Formula; System; Method; Length of the new Ge-Si bond in the product [Å]; Length of the new Cl-Si bond in the product [Å]
otherwise H-passivated Si(001)-2×1 surface with non-rebonded SB steps; reaction GeCl4(g) → GeCl3* + Cl* (dissociative adsorption) at two neighbouring atoms of a step's edge (bare Si and bare Si), in-plane supercell area 4.73 nm²; r2SCAN+rVV10; 2.43; 2.08